amorphous HfO2 film on a monolayer of WSe2, O atom (bonded to 1 H at 0.97 Å and 1 Hf at 1.92 Å with an angle of 131°; 1.2 Å into the amorphous HfO2 from the interface) in a stack by r²SCAN ΔSCF on HSE06+D3(BJ) geometries (remark: atoms' shifts narrowly missed their lab check; one small model of the interface) → core-level O 1s binding-energy shift (relative to the mean line inside the amorphous HfO2) -0.13 eV
the gas-phase reaction Mo2O2Cl6 → 2 MoOCl3 by ωB97M-V//PBE0-D3(BJ) (remark: not checked against measurements; a ground state's spin is unsure) → dissociation enthalpy at 298 K 112.3 kJ/mol
amorphous phase of In-Ga-Zn-O with 5:1:3 cation stoichiometry, In atom (bonded to 5 O; 3.82 Å from the defect) at interstitial H (charge +1; as a hydroxyl; nearest metals Ga at 2.4 Å, Zn at 2.5 Å, Zn at 2.6 Å, Zn at 3.1 Å and Ga at 3.2 Å) by r2SCAN (remark: not checked against measurements; a learned potential made the glass; includes a lasting rearrangement of the glass; without the cell's charged background, about 0.2 eV higher per unit of positive charge; with the core hole its sign may differ) → initial-state In 1s binding-energy shift (relative to its element's mean in the defect-free film) -0.09 eV, initial-state In 1s binding-energy shift (relative to the same atom without the defect) 0.05 eV
aqueous conversion of [Ga(C2H3N3)(OH)(H2O)4]²⁺ (octahedral, singlet, ligand bound by 1 ring N, protonated at ring N) to [Ga(C2H3N3)(OH)(H2O)3]²⁺ (trigonal bipyramidal, singlet, ligand bound by 1 ring N, protonated at ring N), balanced by liquid water; ligand, in any protonation state: 1,2,4-triazole by PBE0-D3(BJ)/SMD//B3LYP-D4 with no outer waters (remark: not checked against measurements) → standard Gibbs energy change at 25 °C 13.9 kJ/mol
one Ta atom on a free-standing 1H-WS2 monolayer with a top-bottom S vacancy pair at the closest possible separation, adsorption configuration, supercell of 79 atoms excluding the adatom by r²SCAN+rVV10 → highest filled level relative to the vacuum (on the atom's side) -4.68 eV, lowest empty level relative to the vacuum (on the atom's side) -4.21 eV
a-Al2O3 with a surface OH coverage of 7.2 per nm², reaction [C6H6N]* + Mo(NtBu)2(NMe2)2 → NMe2* + [C6H6N]Mo(NtBu)2(NMe2) (Mo(NtBu)2(NMe2)2 = bis(tert-butylimido)bis(dimethylamido)molybdenum) at a full inhibitor layer of aniline (bound by aniline + OH* → C6H6N* + H2O; 4.5 per nm²), supercell area of 1.11 nm² by HSE06-D3(BJ)//r²SCAN+rVV10 (remark: not checked against measurements; a higher saddle may lie on the way; a surface atom is drawn up, over an unknown barrier; an inhibitor lifts off the surface, over an unknown barrier; from a constrained structure, not a true saddle; includes a rearrangement of the surface; one patch of a glass that a learned potential made; the slab has a lower form; the top may be a constrained point on the way into the layer) → transition-state energy (relative to the separated reactants) 2.53 eV
amorphous In-Ga oxide (In:Ga = 1:5), Ga atom (bonded to 5 O at 1.91 to 1.98 Å), defect-free, quenched sample 1 by r2SCAN (remark: such values missed their lab check; a learned potential made the glass) → quadrupole coupling C_Q of ⁷¹Ga 14.9 MHz, field-gradient asymmetry η 0.29
Si(100)-(2×1):F with one F per dimer atom, etch step (*O)(*Si)(*SiF)SiF + HF(g) → (*Si)(*SiF)SiF2···*OH (HF adding across the Si-O back bond; O inserted in one of its back bonds), in-plane cell area of 1.18 nm² by HSE06-D3(BJ)//r²SCAN+rVV10 with a ωB97M-V cluster correction (remark: r2SCAN+rVV10 missed its lab check on barriers) → activation barrier (from the adsorbed state) 1.23 eV, transition-state energy (relative to the separated reactants) 0.87 eV, reverse barrier 0.50 eV
glassy InGaZnO4, O atom (bonded to 1 Ga and 3 Zn; 3.29 Å from the defect) at interstitial H (charge -1; as H on metal; nearest metals Zn at 1.7 Å, In at 1.9 Å, Zn at 2.7 Å, In at 2.9 Å and Ga at 3.3 Å) by r2SCAN (remark: such values missed their lab check; a learned potential made the glass; usually not the lowest form at this charge; includes a lasting rearrangement of the glass) → quadrupole coupling C_Q of ¹⁷O -3.51 MHz, field-gradient asymmetry η 0.76
gallium aluminum nitride GaAl7N8 (Cm), P-on-N substitution (PN), chemically ordered alloy, host site 2a with 3 Al/1 Ga coordination, d_avg = 1.91 Å, Δμ = 0 relative to the pure elements by rev-vdW-DF2 with HSE06 band edges (remark: not checked against measurements) → formation energy with Fermi level in mid gap 4.25 eV, most stable charge with Fermi level in mid gap 0.00 e
bare Co(0001), band of the up-and-down vibration of H bonded to three Co (one mode per cell) at the reacting site after the step EtSH → SEt* + H* (EtSH dissociates at a bond to H), 0.8 nm² cell by PBEsol (remark: not checked against measurements; the product may have lower forms) → infrared intensity (per cell, field normal to the surface) 0.1 km/mol
gaseous CrO2(C2H5)Cl by ωB97X-D3(BJ) (remark: a species has a lower, rearranged form) → dipole moment 2.96 D
gaseous Rh(CO)(NO)⁻, doublet, anion of: carbonyl(nitrosyl)rhodium by ωB97X-D3(BJ) → Hirshfeld charge on the Rh atom -0.16 e, Hirshfeld charge on the carbonyl ligand -0.39 e, Hirshfeld charge on the nitrosyl ligand -0.45 e, Hirshfeld spin population on the Rh atom -0.28, Hirshfeld spin population on the carbonyl ligand 0.10, Hirshfeld spin population on the nitrosyl ligand 1.18
the gas-phase dissociative ionization e⁻ + C2F5CN → CF2CN + CF3⁺ + 2 e⁻, parent molecule: pentafluoropropionitrile by PBE0-D3(BJ)//ωB97X-D3(BJ) → thermochemical threshold energy at 0 K 12.47 eV
the gas-phase reaction SiMe4 + H2S → SiMe3(SH) + CH4 by ωB97M-V//PBE0-D3(BJ) (remark: not checked against measurements) → reaction enthalpy at 298 K -64.6 kJ/mol, Gibbs energy of reaction at 298 K and 1 bar -67 kJ/mol, Gibbs energy of reaction at 500 K and 1 bar -69 kJ/mol, Gibbs energy of reaction at 700 K and 1 bar -70 kJ/mol
(Li, Ti)-codoped w-AlN with Li on 8.33% and Ti on 16.7% of cation sites, zero stress, one Al36Ti8Li4N48 special quasirandom structure (SQS) by r²SCAN+rVV10 → effective coordination number of N 3.9, mean bond length of N 1.902 Å
aluminum nitride AlN, defect pair of a Ti-on-Al substitution and a C-on-N substitution (TiAl–CN), lowest formation energy configuration for each q by DD-r²SCAN (remark: not checked against measurements) → transition level above valence band (+1/0) 1.20 eV, pressure coefficient of the transition level's height above the valence band (+1/0) 0 meV/GPa, pressure coefficient of the transition level's depth below the conduction band (+1/0) 44 meV/GPa
gas-phase dissociation MoOCl(OiPr) → MoCl(OiPr) + O by PBE0-D3(BJ)//ωB97X-D3(BJ) (remark: not checked against measurements) → bond dissociation energy at 0 K 6.53 eV
YF3(010) surface, reaction Y(C2H5)* + F* + C2H6(g) → Y(C2H5)2* + HF(g) at a top Y atom (originally bonded to 8 F), cell area 1.66 nm² by ωB97M-V//r²SCAN+rVV10 (remark: not checked against measurements) → reaction energy of the ligand's uptake 2.99 eV
amorphous indium gallium zinc oxide (In:Ga:Zn = 2:3:1 in atomic ratio) with interstitial hydrogen, model 3 (174 atoms/cell), Fermi level at EC, reservoir ½H2 by DD-PBE0 (remark: a learned potential made the glass; the activation energy is too high, to judge by measurements) → lowest formation energy plus long-range migration barrier (charge +1) 0.93 eV
CHCHCO adsorbed on Cu(111) by optB88-vdW//rev-vdW-DF2 (remark: the same calculation in rev-vdW-DF2 missed its lab check) → formation energy (against CH4(g), H2O(g) and H2(g)) 5.15 eV
Ge(100)-(2×1) with one OH and one H per dimer, all OH on the same side of the dimer row, reaction O-H* + SiMe3(NMe2) → O-SiMe3* + HNMe2 (first ligand exchange), surface supercell of 1.28 nm² by HSE06-D3(BJ)//r²SCAN+rVV10 (remark: r2SCAN+rVV10 missed its lab check on barriers) → activation barrier (from the adsorbed state) 0.76 eV, transition-state energy (relative to the separated reactants) -0.11 eV, reverse barrier (from the adsorbed products) 1.23 eV, overall barrier (largest rise from any state to a later one, desorption included) 0.76 eV
gaseous Co(NMe2)2⁺, quintet, cation of: bis(dimethylamido)cobalt by ωB97X-D3(BJ) (remark: a ground state's spin is unsure) → Co-N distance (center to ligand) 1.845 Å, N-Co-N angle 180 degrees
amorphous indium gallium zinc oxide (In:Ga:Zn = 10:1:1 in atomic ratio) with interstitial oxygen, site that forms a peroxide in charge state 0, with one O bonded to Zn at 2.10 Å and In at 2.28 Å and the other to In at 2.18, 2.19 and 2.37 Å, EF at the CBM, relative to ½O2 by DD-PBE0 (remark: a learned potential made the glass; not checked against measurements, and a related check on crystals missed; a single hole may be bound too weakly; one site in one model; includes a lasting rearrangement of the glass) → formation energy (charge -1) 0.73 eV
Br atom transfer from adsorbed SiBrCl to the Si-terminated NbSi2(10-12) surface, leaving SiCl* by rev-vdW-DF2 (remark: not checked against measurements) → reaction energy (each species adsorbed separately) -0.97 eV
amorphous SiO2 with 4.1 OH per nm², reaction Ru(acac)2(CO)2 → Ru(acac)2(CO)* + CO (Ru(acac)2(CO)2 = bis(acetylacetonato)dicarbonylruthenium) at a full inhibitor layer of acetic acid (bound by AcOH + OH* → C2H3O2* + H2O; 3.4 per nm²), less one molecule per cell,, 1.45 nm² cell, gas at 10 Pa by transition-state theory on optB88-vdW//r²SCAN+rVV10 (remark: not checked against measurements; one patch of a glass that a learned potential made; the slab has a lower form; with estimated vibrations) → log10 of the net rate per site in s⁻¹, ignoring competing reactions (150 °C) -14.0, log10 of the net rate per site in s⁻¹, ignoring competing reactions (250 °C) -12.0, log10 of the net rate per site in s⁻¹, ignoring competing reactions (350 °C) -10.7
hydrogenated amorphous silicon carbide (SiC:H) with 42% H (modelled as Si40C44H60), reaction Si-CH3 + H2O → Si-OH + CH4 of one molecule with one Si-CH3 bond, at one 1.88 Å bond picked as typical, with the attacked Si bonded to 1 H and 3 C, and the leaving C to 3 H and 1 Si at angles of 109°, 111° and 115° to the bond by transition-state theory on r²SCAN+rVV10 (remark: not checked against measurements; the glass is a bond-switching model; may be several orders of magnitude too high; no tunnelling or back reaction) → log10 of the rate constant in s⁻¹ (once the molecule is beside the bond, 25 °C) -24.8, log10 of the rate per bond in s⁻¹ (in equilibrium with the gas at 1 bar, 25 °C) -33.4
hydrogenated amorphous silicon carbonitride (SiCN:H) with 39% H (modelled as Si36N22C28H54), reaction Si-N + H2O → Si-OH + H-N of one molecule with one Si-N bond, at one 1.75 Å bond picked for a low transition state, with the attacked Si bonded to 1 H and 3 N, and the leaving N to 3 Si at angles of 113° and 122° to the bond, at the transition state by r²SCAN+rVV10 (remark: the glass is a bond-switching model; the highest of 2 saddles) → imaginary wavenumber with the rest of the glass held still 959 cm-1, distance from the attacked Si to the leaving N 1.89 Å, distance from the attacked Si to the molecule's O 2.01 Å, distance from the molecule's O to the transferred H 1.27 Å, distance from the leaving N to the transferred H 1.24 Å
4H-SiC, Y-on-Si substitution (YSi), 4H polytype, quasicubic silicon site, -1 charge state, without phonon-electron scattering, orientational average by PBEsol (partly with r²SCAN force constants) + T-matrix and Boltzmann transport (remark: the same calculation in r2SCAN missed its lab check on dopants that give free carriers; the defect's scattering is probably a little low; from a small supercell, whose images affect the defect strongly) → lattice thermal conductivity at 300 K (1e17 defects/cm³) 419 W/(m K), lattice thermal conductivity at 300 K (1e18 defects/cm³) 384 W/(m K), lattice thermal conductivity at 300 K (1e19 defects/cm³) 291 W/(m K), lattice thermal conductivity at 300 K (1e20 defects/cm³) 149 W/(m K)
an O vacancy near the interface of amorphous HfO2 on amorphous InGaZnO4, 2.6 Å into the amorphous InGaZnO4 from interface 2, total charge +2, reaction: H in the O vacancy + H on a nearby anion → the vacancy + H2 by HISS (remark: one path at one site in one model; the end was held apart, and is no minimum; the H2 is bound to the site; a doubtful saddle; no saddle lies above both ends; not checked against measurements) → reverse barrier 0.00 eV
the fourth intermediate in the aqueous cleavage of the Si-N bond of Si(NH2)2F-NHSiH3 (a cluster model of silicon nitride) by H3PO4, 6 further explicit waters, etchant at 1 mol/L, associative path; at this point: adduct by B3LYP-D4/C-PCM → Si-N distance (bond to the leaving group) 1.940 Å
the gas-phase reaction B(NMe2)(OiPr)2 → B(NMe2)(OiPr) + OiPr by ωB97M(2)//PBE0-D3(BJ) (remark: not checked against measurements) → bond dissociation enthalpy at 298 K 538.5 kJ/mol